Computed values

According to PBEsol+SOC, gallium-site tantalum (TaGa) in chalcopyrite copper gallium disulfide (1 of 8 replaced) (remark: doubtful: the moment doesn't fit the electron count, so bands are partly filled on this k-mesh) has a net spin moment of the cell of 1.89 μB, a largest spin moment on one atom of 1.024 μB and a largest orbital moment on one atom, in size of 0.171 μB. At the DFT (r2SCAN) level, a neutral Sb vacancy (site 4 of 5) in Al7As2Sb5 [P1] (42-atom cell) (remark: doubtful: the moment doesn't fit the electron count, so bands are partly filled on this k-mesh) shows a net spin moment of the cell of 0.778 μB and a largest spin moment on one atom of 0.101 μB. According to DFT (r2SCAN), a neutral N vacancy (site 8 of 8) in ZnN6 [C2] (42-atom cell) has a net spin moment of the cell of 1 μB and a largest spin moment on one atom of 0.197 μB. At the r2SCAN+D3(BJ)-ATM level, a neutral vacancy on the oxygen sublattice (VO) (site 1 of 7) in sodium hexatitanate (Na2Ti6O13) [C2/m, No. 12] (42 atoms per supercell) shows a net spin moment of the cell of 2 μB and a largest spin moment on one atom of 0.469 μB. According to v2-sregTM, Te substituting for Nb in fergusonite YNbO4 [C2/c] (1 in 8) has a net spin moment of the cell of 1.034 μB and a largest spin moment on one atom of 0.193 μB. At the WC level, oxygen-site chlorine (ClO) (site 4 of 6) in Nb1 O5 Ta1 [P2/m, No. 10] (1 of 20 replaced) shows a net spin moment of the cell of 1 μB and a largest spin moment on one atom of 0.353 μB. According to DFT (r2SCAN), Br16 Cl2 Cs6 Ti3 Tl3 [I4mm, No. 107] (long dopant–dopant distance) has a net spin moment of the cell of 3 μB and a largest spin moment on one atom of 0.908 μB. According to DFT (r2SCAN), cadmium-site antimony (SbCd) (site 3 of 4) in Cd2 Mg1 S1 Te2 [Cm, No. 8] (1 of 12 replaced) has a net spin moment of the cell of 1 μB and a largest spin moment on one atom of 0.389 μB. At the r2SCAN+D3(BJ) level, a neutral chlorine antisite on the copper site (ClCu) in bandylite (H4CuBO4Cl) (44 atoms per supercell) (remark: doubtful) shows a net spin moment of the cell of 2 μB. At the LAK level, aluminum-site cadmium (CdAl) (site 1 of 2) in ordered Ga0.25Al0.75As [I-42m, No. 121] (1 of 12 replaced) (remark: doubtful) shows a net spin moment of the cell of 0.332 μB and a largest spin moment on one atom of 0.039 μB. According to DFT (r2SCAN), P substituting for O in KO2Cl [Cmcm] (12.5% P) has a net spin moment of the cell of 1 μB and a largest spin moment on one atom of 0.314 μB. At the PBEsol+D3 level, aluminum-site lead (PbAl) in Al2 P2 Sr1 [P63/mmc, No. 194] (1 of 12 replaced) (remark: doubtful) shows a net spin moment of the cell of 0.256 μB and a largest spin moment on one atom of 0.044 μB. At the r2SCAN+rVV10 level, iridium-site manganese (MnIr) in Ir1 O6 Sr4 [R-3c, No. 167] (1 of 4 replaced) shows a net spin moment of the cell of 6 μB and a largest spin moment on one atom of 2.680 μB. According to DFT-PBEsol, a neutral Li vacancy in LiO [P42/mnm] (32-atom cell) has a net spin moment of the cell of 1 μB and a largest spin moment on one atom of 0.189 μB. At the PBEsol+SOC level, silicon-site gallium (GaSi) in Al3 Co3 Si1 [R-3m, No. 166] (1 of 4 replaced) (remark: doubtful) shows a net spin moment of the cell of 3.572 μB. At the DFT (r2SCAN) level, a neutral vacancy on the nitrogen sublattice (VN) (site 2 of 5) in B3 Ga2 N5 [Cm, No. 8] (30 atoms per supercell) shows a net spin moment of the cell of 0.999 μB and a largest spin moment on one atom of 0.173 μB. At the HSE06+D3(BJ) level, Hf substituting for V (site 1 of 2) in ZrV2SnSe8 [P2/m] (1 in 4) shows a net spin moment of the cell of 3.456 μB and a largest spin moment on one atom of 1.884 μB. According to DFT (r2SCAN), Hg substituting for Ag in KAgF6 [R-3m] (1 in 4) has a net spin moment of the cell of 0.998 μB and a largest spin moment on one atom of 0.247 μB. According to TASK, F substituting for O (site 5 of 5) in Co2B2O5 [P-1] (1 in 20) has a net spin moment of the cell of 23 μB and a largest spin moment on one atom of 2.738 μB. According to EV93, Sb substituting for Cd (site 1 of 2) in Cd2Zn5S7 [Cm] (1 in 4) has a net spin moment of the cell of 1.018 μB and a largest spin moment on one atom of 0.303 μB. According to r2SCAN+rVV10, neutral interstitial copper (Cu_{i}) in Hg1 I1 N1 O3 [Pnma, No. 62] (48 atoms per supercell) (remark: doubtful: the cell isn't fully relaxed) has a net spin moment of the cell of 1 μB and a largest spin moment on one atom of 0.181 μB. According to DD-PBE0, vanadium-site chromium (Cr_{V}) in gurimite (barium orthovanadate) (1 of 4 replaced) has a net spin moment of the cell of 1 μB and a largest spin moment on one atom of 1.079 μB. At the N12 level, silver-site platinum (PtAg) in Ag1 C1 N1 O1 [P21/m, No. 11] (1 of 8 replaced) shows a net spin moment of the cell of 1 μB and a largest spin moment on one atom of 0.412 μB. According to DFT (r2SCAN), a neutral Ga vacancy (site 1 of 4) in InGa4NAs4 [R3m] (40-atom cell) (remark: doubtful) has a net spin moment of the cell of 0.192 μB and a largest spin moment on one atom of 0.036 μB. According to DFT (LDA), hafnium-site tantalum (TaHf) in Ba4 Hf1 O6 [R-3c, No. 167] (1 of 4 replaced) (remark: doubtful) has a net spin moment of the cell of 0.489 μB and a largest spin moment on one atom of 0.045 μB. According to r2SCAN+D3(BJ), Nb substituting for Cu (site 2 of 2) in Cu2ZnGeTe4 [I-4] (1 in 8) (remark: doubtful: the moment doesn't fit the electron count, so bands are partly filled on this k-mesh) has a net spin moment of the cell of 0.963 μB and a largest spin moment on one atom of 0.932 μB. According to r2SCAN+D3(BJ), neutral interstitial strontium (Sr_{i}) in strontium pyrovanadate (Sr2V2O7) [P-1, No. 2] (44 atoms per supercell) has a net spin moment of the cell of 1.998 μB and a largest spin moment on one atom of 0.748 μB. At the TASK level, a neutral vacancy on the potassium sublattice (VK) (next to 2 F and 4 H) in F1 H3 K4 [Pm-3m, No. 221] (32 atoms per supercell) shows a net spin moment of the cell of 0.999 μB and a largest spin moment on one atom of 0.059 μB. According to HSE06+D3(BJ), silicon-site bismuth (BiSi) in In1 Si1 Te3 [P-31m, No. 162] (16.7% Bi substitution) (remark: doubtful) has a net spin moment of the cell of 0.500 μB and a largest spin moment on one atom of 0.091 μB. At the mBEEF level, arsenic-site tellurium (TeAs) (next to 3 Al and 1 In) in Al2 As1 In2 Sb3 [Cm, No. 8] (1 of 6 replaced) (remark: doubtful) shows a net spin moment of the cell of 0.334 μB and a largest spin moment on one atom of 0.018 μB. According to DFT (r2SCAN), gallium-site carbon (CGa) (site 2 of 2) in beta-digallium triselenide [Cc, No. 9] (1 of 12 replaced) has a net spin moment of the cell of 1 μB and a largest spin moment on one atom of 0.496 μB. According to WC, F substituting for O (site 2 of 2) in LaYCu2O4 [P-3m1] (1 in 16) has a net spin moment of the cell of 0.993 μB and a largest spin moment on one atom of 0.315 μB.